We ran HLE17 on the HfCu2Si2 (100) surface (I4/mmm) (7.4 Å thick film) and found that its density of states within about 0.2 eV of the Fermi level is 0.583 states/eV per atom.
We ran DFT (LDA) on the Ti3Cu4Si2 (10-10) surface (P-62m) (20.9 Å thick film) and found that its density of states within about 0.2 eV of the Fermi level is 0.551 states/eV per atom.
We ran hybrid DFT (HSE06) on the RuCuZn2 (110) surface (Fm-3m) (6.2 Å thick film) (remark: doubtful: the average over energy may be far from the value at the Fermi level itself, and can even change the other way) and found that its density of states within about 0.2 eV of the Fermi level is 0.372 states/eV per atom.
We ran PBEsol+SOC on beta-uranium sesquinitride and found that its density of states within about 0.2 eV of the Fermi level is 1.354 states/eV per atom, its largest spin moment on one atom is 1.189 μB and its largest orbital moment on one atom, in size is 1.212 μB.